| formula | system | theory | computed band gap [eV] |
|---|---|---|---|
| alpha-Bi<sub>2</sub>SeO<sub>5</sub> | -3% isotropic strain within the (100) plane | HSE06 hybrid DFT | 3.99 |